Computed values

With HSE06 on r2SCAN+rVV10 geometries, we obtain for polar orthorhombic (Pca21) ZrO2 with Ce on 6.25% of the cation sites (clamped to the polar phase's (001) plane at +2% biaxial strain, in its own lowest orientation, one quasi-random Zr30Ce2O64 cell) (remark: not checked against measurements) a theoretical bandgap energy (counting any defect levels) of 3.9 eV.
Calculations on antipolar orthorhombic (Pbca) Hf0.5Zr0.5O2 with Se on 6.25% of the anion sites (stress-free, one quasi-random Hf16Zr16O60Se4 cell) with HSE06 on r2SCAN+rVV10 geometries (remark: not checked against measurements; the antipolar phase is strongly distorted) yield an energy relative to the polar o-phase (Pca2_1) of -21.7 meV per formula unit.
Calculations on La-site Sn (SnLa) in A-La$_2$O$_3$ (net spin 0 μB at charge +1 and 1 μB at charge 0, in a metastable form at charge 0) with HSE06 (remark: one charge is never the lowest (negative U); the carrier changes its orbital on the way; one vibration describes it poorly; from an extrapolated curve; such barriers missed their lab check, and real ones can be far lower) yield a height of the crossing point above the initial-state minimum in the configuration coordinate diagram, electron capture at q = +1 of 0.03 eV and a Marcus activation energy for electron capture by the defect in charge state +1 of 0.02 eV.
With transition-state theory on RPBE with r2SCAN+rVV10's prefactor, we obtain for an isolated Mg adatom on Pt(100) (remark: the same calculation in r2SCAN+rVV10 missed its lab check on barriers; the prefactor is assumed, and may be tenfold off) a single-path rate of place exchange between adatom and surface atom at 25 °C of 1.2 s⁻¹, a single-path rate of place exchange between adatom and surface atom at 100 °C of 430 s⁻¹, a single-path rate of place exchange between adatom and surface atom at 250 °C of 340000 s⁻¹ and a single-path rate of place exchange between adatom and surface atom at 400 °C of 1.4e+07 s⁻¹.
Calculations on an isolated Zr adatom on Pd(100) with transition-state theory on r2SCAN+rVV10 with PBEsol's prefactor (remark: this method missed its lab check on barriers; the slab's magnetism may be an artefact) yield a per-path rate constant for hopping in the lowest-barrier direction at 25 °C of 1.7e-09 s⁻¹, a per-path rate constant for hopping in the lowest-barrier direction at 100 °C of 3.2e-05 s⁻¹, a per-path rate constant for hopping in the lowest-barrier direction at 250 °C of 2.3 s⁻¹ and a per-path rate constant for hopping in the lowest-barrier direction at 400 °C of 1200 s⁻¹.
With rev-vdW-DF2, we obtain for an adlayer of CN on Al-terminated NiAl(100) (1.0 nm² cell) (remark: not checked against measurements; the surface itself rearranges; at best metastable in rev-vdW-DF2) an adsorbate formation energy, averaged over all adsorbates at 10.0/nm², with respect to CH$_4$(g), NH$_3$(g) and H$_2$(g) of 2.36 eV and an adsorbate formation energy, averaged over all adsorbates at 12.1/nm², with respect to CH$_4$(g), NH$_3$(g) and H$_2$(g) of 2.69 eV.
Calculations on an O atom (bonded to 3 In and 1 Ga; 3.07 Å from the defect) at an O vacancy (charge +2; the missing O was bonded to 3 In and 1 Ga; nearest metals In at 2.0 Å, In at 2.1 Å, Ga at 2.3 Å, In at 2.5 Å and Ga at 3.3 Å) in amorphous In-Ga oxide (In:Ga = 1:1) with r²SCAN (remark: such values missed their lab check; a learned potential made the glass) yield a ¹⁷O C_Q of -2.68 MHz and an EFG tensor asymmetry of 0.21.
With optB88-vdW//rev-vdW-DF2, we obtain for the reaction Ru(acac)2* → Ru(acac)* + acac* on Al-terminated RuAl(100) precovered with 7.4 Al per nm² (1.61 nm² cell, acac: acetylacetonate) (remark: this method puts whole depositions too far uphill; the surface itself rearranges) a reaction energy for separately adsorbed reactants and products of -0.98 eV.
Calculations on one Ru adatom on monolayer WS$_2$ stretched biaxially by 1.5% with rev-vdW-DF2 (remark: the same calculation in r2SCAN+rVV10 missed its lab check on barriers) yield an adatom migration barrier for hopping in the most favorable direction of 1.106 eV.
Calculations on the ligand transfer F* + TiCl4 → Cl* + TiFCl3, which hands Cl to a top Sn atom (originally bonded to 6 F; already with 2 Cl in place of as many F) on (001)-oriented SnF$_4$ surface (1.65 nm² cell) with rev-vdW-DF2//r2SCAN+rVV10 (remark: r2SCAN+rVV10 missed its lab check on barriers; a higher saddle may lie on the way; a lower path may exist) yield an activation energy E$_a$, referenced to the adsorbed state of 0.60 eV, a TS energy relative to separated reactants of 0.27 eV, a reverse barrier height referenced to the adsorbed products of 0.44 eV and a highest overall barrier between any state and a later state, with the desorption step counted of 0.60 eV.
Calculations on the La–W complex (LaHf–WHf) in monoclinic HfO$_2$ [P2$_1$/c] (charge +2, spin 1/2, about C1 symmetry, nucleus: O with 2 Hf at 2.04 to 2.08 Å, 1 O at 2.09 Å and 1 La at 2.36 Å, 2.09 Å from the atom with the most spin) with HSE06 yield a ¹⁷O Fermi contact term of -59.5 MHz, a uniaxial hyperfine constant b of the oxygen-17 nucleus (A∥ = a + 2b) of -73.9 MHz, an electric quadrupole interaction constant eQV_zz/h of O-17 of -7.11 MHz, an asymmetry parameter of the electric-field-gradient (EFG) tensor of 0.34, a net unpaired spin inside the atomic Voronoi polyhedron of 0.442 electrons and an atomic s spin population ρ$_s$ (PAW sphere) of 0.010 electrons.
With rev-vdW-DF2//r2SCAN+rVV10, we obtain for the reaction Hf(C2H5)3* + F* → Hf vacancy + HfF(C2H5)3(g) at a top Hf atom (originally bonded to 6 F; already out on the surface, 6.3 Å from its lattice site) on m-HfO$_2$($\bar{1}$11) fluorinated to 18.3 F per nm² (in a rebuilt form of the surface, 1.31 nm² cell) (remark: not checked against measurements; the surface has many rebuilt forms, and lower ones may exist; the surface is metastable, as it has a lower form) an energy required for desorption of the etch product of 1.96 eV.
Calculations on a surface Zn atom (bonded to 3 O, and to O of the adsorbate; 1.4 Å below the adsorbate-free surface's top heavy atom) beside intact adsorbed iPrOH on hydroxyl-terminated wurtzite ZnO(0001) with bridging OH at a surface density of 5.6 nm⁻² (coverage 0.92 per nm²) with PBEsol ΔSCF on r2SCAN+rVV10 geometries (remark: the slab has an unscreened polarization field; the slab's own field lowers the top's lines by roughly 0.2 eV against the substrate's; at best metastable, as a reacted form is lower; a bond of the surface opens) yield a Zn 2p3/2 binding energy shift relative to the substrate peak of 0.10 eV.
With r²SCAN, we obtain for an O atom (bonded to 2 In and 1 Ga; 3.12 Å from the defect) at an O vacancy with one H 2.6 Å away (charge -1; as H on metal; the missing O was bonded to 3 In; the metals nearest to the vacant site are In at 1.6 Å, In at 2.2 Å, In at 2.5 Å, In at 2.8 Å and Ga at 3.0 Å) in amorphous In-Ga oxide (In:Ga = 3:1) (remark: such values missed their lab check; a learned potential made the glass; it may ionize in a larger cell; metals trap two of the electrons, and in HSE06 such forms are almost never as stable as charge +1) a ¹⁷O C_Q of 6.25 MHz and an EFG tensor asymmetry of 0.14.
Calculations on W substituting for Hf near the interface of amorphous HfO$_2$ on single-layer WSe$_2$ (2.7 Å into the amorphous HfO2 from interface 1, at a site bonded to 7 O) with HISS (remark: one site in one model; one charge is only metastable; includes a wider rearrangement of the stack; not converged with the cell's size; the same calculation in HSE06 missed its lab check) yield a (0/-1) charge transition level above the VBM of monolayer WSe$_2$ of 2.32 eV.
With RPBE, we obtain for near-interface Si dangling bond (back bonds: 2 N, 1 O) in Si$_4$O$_5$N$_2$ on Si(001) (1.9 Å into the amorphous Si4O5N2 from interface 1, total charge 0, reaction: Si-Cl + H2O → Si-OH + HCl) (remark: one path at one site in one model; more than one step, with one saddle converged; not checked against measurements) an E$_a$,fwd of 1.77 eV and an energy of the transition state relative to the final state of 1.96 eV.
With r²SCAN, we obtain for Si on Al's site next to a vacancy of Al in wurtzite AlN [P63mc] (charge +1, C1 symmetry, local vibrational mode: the only one, mainly a stretch of N-Si) (remark: the ground state's spin is unsure; may lie within the host's longitudinal optical band) a modal KE fraction (N neighbour, 1.72 Å from defect Si) of 0.62 and a kinetic energy distribution (KED) fraction for the Si atom in the defect of 0.17.
Calculations on the gas-phase oxidative-addition pathway from Mo(CH$_2$CHCHCH$_2$)$_2$ + CH$_3$CH$_2$I to Mo(CH$_2$CHCHCH$_2$)$_2$(C$_2$H$_5$)I with PBE0-D3(BJ)//ωB97X-D3(BJ) (remark: the same calculation in ωB97M-V missed its lab check on transition metals' reaction enthalpies; the path may end in a higher isomer of the product) yield a ΔH of reaction at 298 K of -156.1 kJ/mol.
Calculations on the fourth intermediate in the aqueous cleavage of the Ge-O bond of Ge(OH)F2-OSiH3 (a cluster model of SiGe's oxide) by OH⁻ (3 further explicit waters, etchant at 1 mol/L, associative path; at this point: adduct) with B3LYP-D4/C-PCM yield a Ge–O distance to the leaving group of 2.158 angstrom.
With r2SCAN+rVV10, we obtain for the reaction Si-O + H2S → Si-SH + H-O of one molecule with one Si-O bond in porous OSG (SiCOH) network of composition Si$_{27}$C$_{18}$O$_{45}$H$_{54}$ with three Si atoms for every two methyl groups (mean over 3 typical bonds) (remark: barely checked against measurements; the glass is a bond-switching model; probably about 0.2 eV too low, to judge by coupled cluster on molecules) an energy of the activated complex relative to the free gas and the bare glass of 1.85 eV and an activation energy relative to the molecule's lowest-energy state next to the bond of 2.20 eV.
Calculations on an O atom (bonded to 3 In and 1 Zn; 3.12 Å from the defect) at an O vacancy (charge +2; the missing O was bonded to 2 In and 2 Zn; nearest metals In at 2.4 Å, In at 2.5 Å, Zn at 2.5 Å, Zn at 2.9 Å and Zn at 2.9 Å) in amorphous InZnO_x (In/Zn = 1/3) with r²SCAN (remark: not checked against measurements; a learned potential made the glass; without the cell's charged background, about 0.2 eV higher per unit of positive charge; with the core hole its sign may differ) yield an O 1s XPS binding energy shift (initial-state approximation) referenced to the mean of all O sites in the defect-free film of -0.23 eV and a defect-induced initial-state shift in the O 1s binding energy of the same atom of 0.23 eV.
Calculations on the etch step (*NH)SiF3 + HF(g) → *NH2 + SiF4(g) (HF breaking the last Si-N back bond) on α-cristobalite SiO2(101) with 4.9 single silanols per nm² (1.63 nm² cell) with r2SCAN+rVV10 (remark: the reference surface relaxed to a lower form) yield a theoretical E$_g$ of the thin slab before reaction, surface states included of 6.27 eV and a theoretical electronic gap of the thin product slab (surface states included, no gas-phase products present) of 5.28 eV.
Calculations on Rh(cycloocta-1,5-diene)(C5H5)_ads → Rh(cyclo[CCHCHCHCH])(cycloocta-1,5-diene)_ads + H_ads on the (111) facet of rhodium (cod: 1,5-cyclooctadiene) with harmonic transition-state theory on rev-vdW-DF2 (remark: this method missed its lab check on barriers; an adsorbate's ring lies on the surface, and has nearly left its metal) yield a log10(k$_{rev}$/s⁻¹) at 300 °C, per site at unit coverages of -8.1.
Calculations on F on O's site next to Sb on Ge's site in rutile GeO2 [P42/mnm] (charge 0, atom: Sb with 5 O at 2.02 to 2.16 Å and 1 F at 2.35 Å, part of the defect) with HSE06 ΔSCF on r2SCAN geometries (remark: such values missed their lab check, which had only other elements) yield a Sb 3d XPS chemical shift vs. Sb on the Ge site (q = +1) of -2.47 eV.